First-principles data

Q: What does r2SCAN give for Nb₂C (niobium subcarbide) (space group P3̄m1, no. 164) (uniaxial strain ∥ [0001]: -3.6%, transverse dimensions constant)?
A: The average distance from each atom to its closest neighbor is 2.179 Å, the minimum first-shell coordination distance d_min of C is 2.179 Å and the maximum distance from C to its first-shell neighbors is 2.179 Å.

Q: What does r2SCAN give for GaAl₂N₂P (space group Cm, no. 8) (+2.4% biaxial strain parallel to (100), zero out-of-plane strain)?
A: The average distance from each atom to its closest neighbor is 2.003 Å, the minimum first-shell coordination distance d_min of Ga is 2.019 Å and the maximum distance from Ga to its first-shell neighbors is 2.068 Å.